Simulation summary

Calculations on Ba₉Ge₄O (I4/m) with r²SCAN + SOC (remark: The undoped crystal's own electrons and holes change the coefficient by 10 μV/K or more up to 10¹⁸ per cm³ at 300 K, up to 10²⁰ at 600 K and up to 10²⁰ at 900 K, and the second set's often at heavier doping and lower temperature too. Those values, of which some even have their sign reversed, hang on the gap, and on giving electrons and holes the same relaxation time. r2SCAN usually makes a gap too narrow. HSE06 gives these bands a gap of 0.39 eV) yield an intrinsic a-axis conductivity normalised by the relaxation time τ at 300 K of 0.0050 ×10¹⁸ per Ω m s, an intrinsic a-axis conductivity normalised by the relaxation time τ at 600 K of 0.35 ×10¹⁸ per Ω m s, an intrinsic a-axis conductivity normalised by the relaxation time τ at 900 K of 1.7 ×10¹⁸ per Ω m s, an intrinsic c-axis conductivity per unit relaxation time (σc/τ) at T = 300 K of 0.0053 ×10¹⁸ per Ω m s, an intrinsic c-axis conductivity per unit relaxation time (σc/τ) at T = 600 K of 0.41 ×10¹⁸ per Ω m s and an intrinsic c-axis conductivity per unit relaxation time (σc/τ) at T = 900 K of 2.0 ×10¹⁸ per Ω m s.